Simulation summary

We ran GGA-PBE on Fe substituting for Si in SiGe [P-6m2] (1 in 18) and found that its total magnetization of the cell is 1.925 μB and its largest atomic spin magnetic moment is 1.950 μB.
We ran PBE+D3(BJ) on an antimony-on-sulfur substitution (Sb_S) (site 4 of 4) in TaMo2ReS8 [Imm2] (Sb doping level: 6.25%) (remark: doubtful: the moment doesn't fit the electron count, so bands are partly filled on this k-mesh) and found that its total magnetization of the cell is 0.887 μB and its largest atomic spin magnetic moment is 0.185 μB.
When a neutral oxygen monovacancy (V_O) (next to 1 Al and 1 Nb) in ordered Pb2AlTa0.5Nb0.5O6 [I4/mmm] (40-site supercell) is calculated with r²SCAN (remark: doubtful), the total magnetization of the cell is 0.222 μB and the largest atomic spin magnetic moment is 0.007 μB.
When neutral interstitial hydrogen (H_i) in BN [P-6m2] (36-site supercell) is calculated with PBE0 (remark: doubtful), the total magnetization of the cell is 0.500 μB and the largest atomic spin magnetic moment is 0.050 μB.
When O substituting for Cl in Ba2PCl [R-3m] (25% O) is calculated with GGA-PBE, the total magnetization of the cell is 1 μB and the largest atomic spin magnetic moment is 0.215 μB.
When neutral interstitial hydrogen (H_i) in Tl3ClBr2 [P-6m2] (24-atom supercell, -2.4% in-plane biaxial strain, (0001)-oriented in the ordered crystal's frame) is calculated with GGA-PBEsol (remark: doubtful: the moment doesn't fit the electron count, so bands are partly filled on this k-mesh), the total magnetization of the cell is 0.889 μB and the largest atomic spin magnetic moment is 0.305 μB.
When a neutral Na vacancy (site 2 of 2) in Na2MgSiO4 [Pc] (32-atom cell) is calculated with GGA-PBE, the total magnetization of the cell is 1 μB and the largest atomic spin magnetic moment is 0.123 μB.
We ran LDA on a cadmium-on-gallium substitution (Cd_Ga) in ordered Ga0.5Al0.5BN2 [R3m] (1/4 substitution) (remark: doubtful) and found that its total magnetization of the cell is 0.343 μB and its largest atomic spin magnetic moment is 0.038 μB.